Within DD-RSH-CAM, a substitutional Br impurity at the O site in tetragonal TiPbO$_{3}$ (P4mm) (on the 1b site with 1 Ti neighbours at a mean 1.76 Å) is found to have a d$_{NN}$(Br–Ti) at q = +1 of 2.48 Å, a bromine displacement from the lattice site in the +1 charge state of 0.03 Å, a d$_{NN}$(Br–Ti) at q = 0 of 2.46 Å and a bromine displacement from the lattice site in the 0 charge state of 0.04 Å.